Simulation summary

[HSE06-D3(BJ)//r2SCAN+rVV10] amorphous HfO2 with 6.7 OH per nm², reaction [C4H9S]* + MoO2Cl2 → Cl* + [C4H9S]MoO2Cl at a full inhibitor layer of butanethiol (bound by BuSH + OH* → C4H9S* + H2O; 3.3 per nm²), 1.19 nm² cell (remark: not checked against measurements; from a constrained structure, not a true saddle; one patch of a glass that a learned potential made; the constraint may raise the top; the products lie above the transition state): transition-state energy relative to the separated reactants = -0.77 eV
[r2SCAN+rVV10] W (110), bare, reaction HfCpCl3 → Hf(C5H5)Cl2* + Cl* (HfCpCl3 = trichloro(cyclopentadienyl)hafnium) at a full inhibitor layer of bis(dimethylamino)dimethylsilane (bound by SiMe2(NMe2)2 → SiC4H12N* + C2H6N*; 1.3 per nm²), 1.48 nm² periodic slab model (remark: not checked against measurements): transition-state energy relative to the separated reactants = 0.65 eV, activation energy from the adsorbed state = 1.22 eV, reaction energy before product desorption, relative to the separated reactants = 0.48 eV
[HSE06-D3(BJ)//r2SCAN+rVV10] amorphous SiO2 with 4.1 OH per nm², reaction O-H* + HfCl4 → O-HfCl3* + HCl at a full inhibitor layer of butanoic acid (bound by nPrCOOH + OH* → C4H7O2* + H2O; 3.4 per nm²), 1.45 nm² cell (remark: not checked against measurements; from a constrained structure, not a true saddle; one patch of a glass that a learned potential made; the slab has a lower form): transition-state energy relative to the separated reactants = 0.49 eV, activation energy from the adsorbed state = 2.13 eV, transition-state energy difference between the inhibited and uninhibited surfaces (inhibited − uninhibited, each at its best site) = 1.22 eV
[rev-vdW-DF2//r2SCAN+rVV10] Ru (0001), bare, reaction Ta(NMe2)5 → Ta(NMe2)4* + NMe2* (Ta(NMe2)5 = pentakis(dimethylamido)tantalum) at a full inhibitor layer of aniline (bound by aniline → C6H6N* + ½ H2; 1.9 per nm²), 1.57 nm² periodic slab model (remark: not checked against measurements): transition-state energy relative to the separated reactants = 1.09 eV, activation energy from the adsorbed state = 2.00 eV, transition-state energy difference between the inhibited and uninhibited surfaces (inhibited − uninhibited, each at its best site) = 2.69 eV
[r2SCAN+rVV10] hydroxylated monoclinic ZrO2(-111), with 4.5 bridging OH per nm², reaction MoCl5 → MoCl4* + Cl* at a full inhibitor layer of bis(dimethylamino)dimethylsilane (bound by SiMe2(NMe2)2 + H* → SiC4H12N* + C2H7N; 2.3 per nm²), 1.33 nm² cell (remark: not checked against measurements; from a constrained structure, not a true saddle; the reference layer relaxed to a lower form): transition-state energy relative to the separated reactants = 3.19 eV, activation energy from the adsorbed state = 3.63 eV, transition-state energy difference between the inhibited and uninhibited surfaces (inhibited − uninhibited, each at its best site) = 6.13 eV
[r2SCAN+rVV10] Cu (111), bare, reaction RuO4 → RuO3* + O* at a full inhibitor layer of 1-hexyne (bound by BuCCH → C6H9* + ½ H2; 6.1 per nm²), less one molecule per cell,, 1.48 nm² periodic slab model (remark: not checked against measurements; from a constrained structure, not a true saddle): transition-state energy relative to the separated reactants = -3.36 eV, activation energy from the adsorbed state = 0.33 eV, transition-state energy difference between the inhibited and uninhibited surfaces (inhibited − uninhibited, each at its best site) = -0.55 eV
[optB88-vdW//r2SCAN+rVV10] amorphous TiO2 with 4.1 OH per 100 Å² of surface, reaction O-H* + Ru(tmm)(CO)3 → O-Ru(CO)3(tmm·H)* (Ru(tmm)(CO)3 = tricarbonyl(trimethylenemethane)ruthenium) at a full inhibitor layer of (dimethylamino)trimethylsilane (bound by SiMe3(NMe2) + H* → SiC3H9* + C2H7N; 3.4 per nm²), less one molecule per cell,, 1.46 nm² periodic slab model (remark: not checked against measurements; one patch of a glass that a learned potential made): transition-state energy relative to the separated reactants = -0.08 eV, activation energy from the adsorbed state = 0.68 eV, transition-state energy difference between the inhibited and uninhibited surfaces (inhibited − uninhibited, each at its best site) = -0.18 eV, reaction energy before product desorption, relative to the separated reactants = -1.04 eV
[rev-vdW-DF2//r2SCAN+rVV10] bare Pt(111), reaction HfCl4 → HfCl3* + Cl* at a full inhibitor layer of trimethoxy(propyl)silane (bound by Si(nPr)(OMe)3 → SiC6H15O3* + ½ H2; 1.8 per nm²), 1.67 nm² cell (remark: not checked against measurements; the top may be a constrained point on the way into the layer): transition-state energy relative to the separated reactants = -0.51 eV, transition-state energy difference between the inhibited and uninhibited surfaces (inhibited − uninhibited, each at its best site) = 0.69 eV